{"formula": "ZrTi3O8", "sg": "C222, No. 21", "case": "uniaxially strained by -3% along [001]", "xc": "DFT (PBEsol)", "cell volume per atom [Å^3/atom]": 12.0}
{"formula": "rock-salt HfN", "sg": "Fm-3m, No. 225", "case": "uniaxially strained by -2% along [001]", "xc": "DFT (PBE)", "remark": "without LO-TO splitting", "top zone-centre optical mode [cm⁻¹]": 545}
{"formula": "Zr6FeTe2", "sg": "P-62m, No. 189", "case": "uniaxially strained by -3% along [1-100]", "xc": "DFT (PBE)", "density of states within about 0.2 eV of the Fermi energy [states/eV per atom]": 0.917}
{"formula": "NbW3S8", "sg": "Pmm2, No. 25", "case": "uniaxially strained by +2.4% along [001]", "xc": "PBE+D3(BJ)", "longest S–neighbour distance in the first coordination sphere [Å]": 2.472, "mean transverse normal strain [%]": -0.356}
{"formula": "HfSn3Se8", "sg": "I-42m, No. 121", "case": "(001) in-plane biaxial strain of +0.75%", "xc": "DFT (PBEsol)", "lattice parameter a [Å]": 6.442, "c [Å]": 14.53, "mass per unit volume [g/cm³]": 6.425, "nearest-neighbor distance averaged over all atoms [Å]": 2.650, "shortest center-to-vertex distance in the Se coordination polyhedron [Å]": 2.600, "longest Se–neighbour distance in the first coordination sphere [Å]": 3.119}
{"formula": "Ga2AlBAs4", "sg": "Pm, No. 6", "case": "+1.5% strain along [100], no Poisson relaxation", "xc": "MS2", "theoretical energy band gap [eV]": 0.79}
{"formula": "CrFeCo2P2", "sg": "P-62m, No. 189", "xc": "PET-OMat-S (machine-learned potential)", "E_f [eV per atom]": -0.55}
{"formula": "BiFeO2S", "sg": "P4mm, No. 99", "case": "uniaxially strained by +4.5% along [110]", "xc": "DFT (PBE)", "lattice parameter a [Å]": 3.893, "c [Å]": 5.575, "mass per unit volume [g/cm³]": 6.470, "nearest-neighbor distance averaged over all atoms [Å]": 2.148, "shortest center-to-vertex distance in the Bi coordination polyhedron [Å]": 2.378, "longest Bi–neighbour distance in the first coordination sphere [Å]": 2.378}
{"formula": "ScGaP2O8", "sg": "P-4", "case": "-1% biaxial strain in the (001) plane", "xc": "DFT (PBEsol)", "out-of-plane strain ε_⊥ for the (001) orientation [%]": 0.627}
{"formula": "TaNb2Se6", "case": "isolated sheet", "xc": "r2SCAN meta-GGA", "work function [eV]": 5.10}
{"formula": "cotunnite-type SnCl2", "sg": "Pnma, No. 62", "case": "(100) biaxial strain, ε_∥ = +4.5%, ε_⊥ = 0", "xc": "vdW-DF", "remark": "doubtful", "electron effective mass [m0]": 0.89}
{"formula": "WReSe3Te", "case": "isolated sheet", "xc": "DFT-LDA", "remark": "doubtful", "work function [eV]": 4.63}
{"formula": "Li3Al2", "sg": "R-3m, No. 166", "xc": "MACE-MPA-0 (machine-learned potential)", "cell volume per atom [Å^3/atom]": 15.9}
{"formula": "wurtzite GaSb", "sg": "P63mc, No. 186", "case": "at 2 GPa", "xc": "DFT (PBEsol)", "cell volume per atom [Å^3/atom]": 27.5}
{"formula": "Ti4WCN4", "sg": "P3m1, No. 156", "xc": "PET-OMat-S (machine-learned potential)", "remark": "without LO-TO splitting", "top zone-centre optical mode [cm⁻¹]": 650}
{"formula": "HgPNI2", "sg": "Amm2, No. 38", "xc": "DFT-LDA", "theoretical direct gap E_g,dir [eV]": 1.137}
{"formula": "La2RuAlO6", "sg": "P4/mmm, No. 123", "xc": "SevenNet-0 (machine-learned potential)", "lowest zone-centre optic mode frequency (negative when imaginary) [cm⁻¹]": -83.66}
{"formula": "InS", "case": "isolated sheet, cell parameters taken from InSe", "xc": "WC", "ionization energy [eV]": 6.08}
{"formula": "Ba2Cr2O5", "sg": "Pbam, No. 55", "xc": "PBE+U", "cell volume per atom [Å^3/atom]": 14.7}
{"formula": "PdRu3Si4", "sg": "Amm2, No. 38", "case": "cell parameters taken from PdNi3Si4", "xc": "DFT (PBEsol)", "nearest-neighbor distance averaged over all atoms [Å]": 2.283, "⟨d⟩ from the Ru site to its 6 NNs [Å]": 2.391}
{"formula": "Nb3Al5", "sg": "Pmmm, No. 47", "xc": "PET-OMat-S (machine-learned potential)", "polycrystalline shear modulus in the Voigt-Reuss-Hill approximation [GPa]": 68.32, "modulus of elasticity (Hill average) [GPa]": 174.7}
{"formula": "ScAlO3", "sg": "R3m, No. 160", "xc": "DFT (PBEsol)", "E_f [eV per atom]": -3.07}
{"formula": "AgAu2Sn", "sg": "Pmm2", "xc": "DFT (PBEsol)", "mass per unit volume [g/cm³]": 14.04, "nearest-neighbor distance averaged over all atoms [Å]": 2.900, "lattice parameter a [Å]": 4.860, "length of lattice vector b [Å]": 5.835, "c [Å]": 5.177, "⟨d⟩ from the Au site to its 12 NNs [Å]": 2.961}
{"formula": "In2PI", "sg": "P-6m2, No. 187", "case": "at 1 GPa", "xc": "rev-vdW-DF2", "theoretical energy band gap [eV]": 0.26}
{"formula": "KLaHfTiO6", "sg": "F-43m, No. 216", "case": "at 9 GPa", "xc": "SevenNet-l3i5 (machine-learned potential)", "cell volume per atom [Å^3/atom]": 12.5}
{"formula": "Cu2PtWO6", "sg": "R-3", "xc": "DFT (PBEsol)", "cell volume per atom [Å^3/atom]": 10.5}
{"formula": "TiMoCo4", "sg": "R-3m", "xc": "DFT (PBEsol)", "density of states within about 0.4 eV of the Fermi energy [states/eV per atom]": 1.512, "spin polarization near E_F [%]": -11.04, "largest atomic spin magnetic moment [μ_B]": 0.503}
{"formula": "TiSn2S3Se3", "case": "isolated sheet", "xc": "MS2", "electron effective mass [m0]": 0.40}
{"formula": "TaMoC2", "sg": "P4/mmm, No. 123", "xc": "DFT (PBEsol)", "lowest zone-centre optic mode frequency (negative when imaginary) [cm⁻¹]": 143.5}
{"formula": "B2 LiMg", "sg": "Pm-3m", "xc": "PET-MAD-S 1.6 (machine-learned potential)", "longitudinal wave velocity of the polycrystalline aggregate [km/s]": 6.027, "speed of sound (shear waves, polycrystal) [km/s]": 3.432, "elastic-constant Debye temperature T_D [K]": 417.1}
{"formula": "Sb2Te3", "sg": "R-3m, No. 166", "case": "uniaxially strained by -0.75% along [11-20]", "xc": "DFT-LDA", "lowest zone-centre optic mode frequency (negative when imaginary) [cm⁻¹]": 52.55}
{"formula": "AlCu", "sg": "R-3m, No. 166", "xc": "DFT (PBE)", "density of states within about 0.2 eV of the Fermi energy [states/eV per atom]": 0.314, "mean Fermi velocity ⟨v_F⟩ [10⁵ m/s]": 9.640, "energy difference ΔE with respect to the P-1 phase [meV per atom]": 100.6}